Calculated properties

Formula  Space group  Case  experiment  Theory  Computed energy band gap [eV]
chalcostibite copper antimony disulphide  -  ε_[100] = +3.6%, uniaxial  unstrained CuSbS2 (Pnma): band gap = 1.5 eV (approximate)  DFT-r2SCAN  0.91
orthorhombic Ga$_4$S$_4$TeSe  Imm2  -  -  DFT-HSE06  3.07
tetragonal cesium calcium tribromide  P4/mbm  -  -  DFT-r2SCAN  5.26
tetragonal PbMg$_4$SeTe$_4$  I4/mmm  -  -  HISS  1.14